Computed values

We ran r2SCAN on a neutral O vacancy in K2NiPbN6O12 (space group Fm-3) (44-atom cell) and found that its total magnetic moment per cell is 4 μB and its maximum atom-resolved spin moment is 1.516 μB.

When tetragonal YSc2Ni3 (space group P4/mmm, No. 123) is calculated with r2SCAN, the cell volume per atom is 16.7 A^3/atom.